Computed values

Q: What does PBE0-D3(BJ)//ωB97X-D3(BJ) give for the gas-phase ion-pair formation e⁻ + Nb(NtBu)F2 → NbF2⁻ + NtBu⁺ (rearranged) + e⁻ (remark: not checked against measurements)?
A: The thermochemical threshold energy at 0 K is 10.13 eV.

Q: What does ωB97X-D3(BJ) give for gaseous Ta(CH3O)I4?
A: The dipole moment is 3.82 D.